Calculated properties

formula, symmetry, case, theory, remark, result
orthorhombic BiTa2O6F, Imma, carriers: electrons, HSE06, -, "smallest same-k energy difference, up to 5 eV, between the lowest conduction band and the next near the conduction band minimum in HSE06 without spin-orbit interaction 0.68 eV"
triclinic Na4SnO4, P-1, (01-1) face, r2SCAN+rVV10, -, γ_surf 0.69 J/m^2
Mg3ZnSe4, Pmn21, -, r²SCAN, -, theoretical density 3.71 g/cm^3; ΔE vs. competing phases 10 meV per atom; E_coh per atom 3.40 eV per atom
La3YTi4O14, R-3m, -, r²SCAN, -, shear modulus G 98 GPa; E-modulus 251 GPa
orthorhombic Cr3B4, Immm, -, r²SCAN, -, shear modulus G 195 GPa; E-modulus 449 GPa
ilmenite MgSnO3, -, "wavelength: 213, thickness: 1200, diameter: 40, bias: 3, gap: HSE06, bands: semilocal, electron mobility: 85", a device simulation on DFT inputs, with an input set by hand, electron mobility in the photodiode 85.0 cm²/(V s)
orthorhombic Sm2AlS, Cmcm, -, r²SCAN, -, theoretical density 6.07 g/cm^3; ΔE vs. competing phases 8 meV per atom; D(E_F) 0.53 per eV per atom
Ir5Sn7, P-4n2, -, r²SCAN, -, magnetic moment per atom 0.00 μB/atom
orthorhombic Rb3NaTe2, Ibam, -, G0W0 from r2SCAN (with r2SCAN's spin-orbit coupling added), -, theoretical E_g^dir (G0W0+SOC) 3.37 eV; smallest vertical gap minus band gap by single-shot GW including spin-orbit effects 0.03 eV
triclinic KLi3PbO4, P-1, -, r²SCAN, -, ω_max(Γ) without LO-TO splitting 604 cm-1; dS/dΩ of the strongest Raman line within 700–1400 cm⁻¹ 0.0 10⁻⁹ per cm and steradian; Raman efficiency summed over all non-longitudinal modes between 700 and 1400 cm⁻¹ 0.0 10⁻⁹ per cm and steradian
β-ZnMoO4, -, -, r²SCAN, -, magnetic moment per atom 0.00 μB/atom
orthorhombic Y3ThN4, Cmmm, -, "the bands' velocities (r2SCAN, with PBEsol's spin-orbit correction)", -, intraband plasma energy at the r2SCAN level 4.45 eV
monoclinic Ca2CoTaO6, P2_1/m, no spin, r2SCAN+U, -, theoretical density 6.20 g/cm^3
triclinic AlW3O8, P-1, -, r2SCAN+U, -, maximum local magnetic moment 0.77 Bohr magnetons; net magnetization 0.00 T; energy of the lowest non-ferromagnetic order relative to the ferromagnetic state -74 meV per magnetic atom
monoclinic Zn2Ge2SbAs3, C2, -, HSE06, -, volume per atom 24.1 Å^3/atom
monoclinic AgAsO2, C2, -, Boltzmann equation in the hybrid HSE06, -, "phonon ⟨Γ/ω⟩ at 300 K (HSE06, BTE) 12.69 %"